DFT results

| crystal | symmetry | theory | rigidity modulus [GPa] | Young's modulus E [GPa] | Poisson's coefficient ν | theoretical density [g/cc] | bulk modulus (K) [GPa] | universal anisotropy factor A<sub>U</sub> |
|---|---|---|---|---|---|---|---|---|
| FeAuAl2 | P4/mmm | r²SCAN | 69.6 | 179 | 0.29 | 9.17 | 141 | 0.49 |